First-principles data

## non-crystalline SiO₂ with 4.1 surface OH groups per square nanometer, reaction [C4H7O2]* + Ru(EtCp)2 → EtCp* + [C4H7O2]Ru(EtCp) (Ru(EtCp)2 = bis(ethylcyclopentadienyl)ruthenium) at a full inhibitor layer of butanoic acid (bound by nPrCOOH + OH* → C4H7O2* + H2O; 3.4 per nm²), less one molecule per cell,, 1.45 nm² cell, gas at 10 Pa
transition-state theory on ωB97M-V//r2SCAN+rVV10 results
remark: not checked against measurements; from a constrained structure, not a true saddle; one patch of a glass that a learned potential made; the slab has a lower form; with estimated vibrations
log10 of the rate constant from the adsorbed state in s⁻¹ at 250 °C: -28.2

## a-Si₃N₄ with 4.3 NH₂/nm² and 4.3 NH/nm², reaction N-[C2H6ClSi]* + HfCl4 → N-HfCl3* + [C2H6ClSi]Cl at a full inhibitor layer of dichlorodimethylsilane (bound by SiMe2Cl2 + H* → SiC2H6Cl* + HCl; 2.6 per nm²), less one molecule per cell,, 1.16 nm² cell, gas at 10 Pa
transition-state theory on ωB97M-V//r2SCAN+rVV10 results
remark: not checked against measurements; an unconfirmed saddle; its edge-sharing tetrahedra may be unusually reactive; one patch of a glass that a learned potential made; the slab has a lower form; with estimated vibrations
log10 of the rate constant from the adsorbed state in s⁻¹ at 250 °C: -19.8

## non-crystalline Al₂O₃ with 7.2 surface OH groups per square nanometer, reaction [C5H7O2]* + WCl5 → Cl* + [C5H7O2]WCl4* at a full inhibitor layer of acetylacetone (enol) (bound by Hacac + OH* → C5H7O2* + H2O; 3.6 per nm²), less one molecule per cell,, 1.11 nm² cell, gas at 10 Pa
transition-state theory on optB88-vdW//r2SCAN+rVV10 results
remark: not checked against measurements; a surface atom is drawn up, over an unknown barrier; from a constrained structure, not a true saddle; one patch of a glass that a learned potential made; the slab has a lower form; with estimated vibrations
log10 of the rate constant from the adsorbed state in s⁻¹ at 400 °C: 10.0

## pristine Ru(0001), reaction HfCp(OMe)3 → Hf(C5H5)(OMe)2* + OMe* (HfCp(OMe)3 = (cyclopentadienyl)trimethoxohafnium) at a full inhibitor layer of bis(dimethylamino)dimethylsilane (bound by SiMe2(NMe2)2 → SiC6H17N2* + ½ H2; 1.9 per nm²), 1.57 nm² cell, gas at 10 Pa
transition-state theory on rev-vdW-DF2//r2SCAN+rVV10 results
remark: not checked against measurements; the inhibitors move aside, over an unknown barrier; with estimated vibrations
log10 of the rate constant from the adsorbed state in s⁻¹ at 250 °C: -15.1